Ni2B (I4/mcm), dilute Si solute / r2SCAN meta-GGA (remark: it replaces B; with a chemical potential of -0.66 eV for the replaced atom) / solution enthalpy referenced to the pure solute element: -0.52 eV
hexagonal Al9Co2Sr (P6/mmm, No. 191), bismuth dissolved at low concentration / r2SCAN meta-GGA (remark: it replaces Al; with a chemical potential of -0.35 eV for the replaced atom) / solution enthalpy referenced to the pure solute element: 0.90 eV